First-principles data

Mg5SeS4 (I4/mmm) was studied in r2SCAN's bands fitted to HSE06's (with spin-orbit coupling), where its band-gap energy of the bands employed, from HSE06 with spin-orbit coupling (SOC) equals 3.44 eV.
Li$_2$MgGeO$_4$ (Pc) was studied in r2SCAN's bands fitted to HSE06's (with spin-orbit coupling), where its band-gap energy of the bands employed, from HSE06 with spin-orbit coupling (SOC) equals 5.90 eV.
Within r2SCAN's bands fitted to HSE06's (with spin-orbit coupling), Sc$_2$GeTe$_4$ (C2/m) (temperature: 600, bands: hse06, carriers: holes, doping: 19) is found to have a band-gap energy of the bands employed, from HSE06 with spin-orbit coupling (SOC) of 0.66 eV.
Ba$_2$ZnAs$_2$ (Ibam) was studied in r2SCAN's bands fitted to HSE06's (with spin-orbit coupling), where its band-gap energy of the bands employed, from HSE06 with spin-orbit coupling (SOC) equals 1.14 eV.
LiGaO$_2$ (Pna2$_1$) was studied in r2SCAN's bands fitted to HSE06's (with spin-orbit coupling), where its band-gap energy of the bands employed, from HSE06 with spin-orbit coupling (SOC) equals 5.09 eV.
Sn$_7$GeO$_{16}$ (Immm) was studied in r2SCAN's bands fitted to HSE06's (with spin-orbit coupling), where its band-gap energy of the bands employed, from HSE06 with spin-orbit coupling (SOC) equals 2.93 eV.
Within r2SCAN's bands fitted to HSE06's (with spin-orbit coupling), Na$_5$InS$_4$ (P2$_1$/m) is found to have a band-gap energy of the bands employed, from HSE06 with spin-orbit coupling (SOC) of 3.06 eV.
chalcopyrite MgSnAs$_2$ was studied in r2SCAN's bands fitted to HSE06's (with spin-orbit coupling), where its band-gap energy of the bands employed, from HSE06 with spin-orbit coupling (SOC) equals 1.25 eV.
Within r2SCAN's bands fitted to HSE06's (with spin-orbit coupling), KAlSb$_4$ (Pnma) is found to have a band-gap energy of the bands employed, from HSE06 with spin-orbit coupling (SOC) of 0.67 eV.
Bi$_2$Ge$_3$O$_9$ (P6$_3$/m) was studied in r2SCAN's bands fitted to HSE06's (with spin-orbit coupling), where its band-gap energy of the bands employed, from HSE06 with spin-orbit coupling (SOC) equals 4.37 eV.
In$_4$S$_3$ (Pnnm) was studied in r2SCAN's bands fitted to HSE06's (with spin-orbit coupling), where its band-gap energy of the bands employed, from HSE06 with spin-orbit coupling (SOC) equals 1.03 eV.
ZrSnTe$_4$ (Cmc2$_1$) was studied in r2SCAN's bands fitted to HSE06's (with spin-orbit coupling), where its band-gap energy of the bands employed, from HSE06 with spin-orbit coupling (SOC) equals 0.50 eV.
Ag2MgSiTe4 (I-4, no. 82) (temperature: 900, bands: hse06, carriers: holes, doping: 19) was studied in r2SCAN's bands fitted to HSE06's (with spin-orbit coupling), where its band-gap energy of the bands employed, from HSE06 with spin-orbit coupling (SOC) equals 1.55 eV.
ZnBe$_2$Se$_3$ (Cc) was studied in r2SCAN's bands fitted to HSE06's (with spin-orbit coupling), where its band-gap energy of the bands employed, from HSE06 with spin-orbit coupling (SOC) equals 3.39 eV.
AlSiP (R3m) was studied in r2SCAN's bands fitted to HSE06's (with spin-orbit coupling), where its band-gap energy of the bands employed, from HSE06 with spin-orbit coupling (SOC) equals 1.72 eV.
Within r2SCAN's bands fitted to HSE06's (with spin-orbit coupling), CsK(BH4)2 (R-3m) is found to have a band-gap energy of the bands employed, from HSE06 with spin-orbit coupling (SOC) of 6.98 eV.